DFT results

| Crystal | Space group | System | Functional | Electronic density of states near the Fermi level (within about 0.4 eV) [states/eV per atom] |
|---|---|---|---|---|
| AlGa₅N₃As₃ | P3m1, No. 156 | Sn on the Ga site (Sn_Ga) (site 5 of 5), 1 of 15 replaced | SOGGA11 | 0.171 |
| Ca-Mg-Ga compound Ca₂Mg₃Ga | R-3m, No. 166 | Zn on the Ga site (Zn_Ga), 1 of 4 replaced | OFR2 | 0.596 |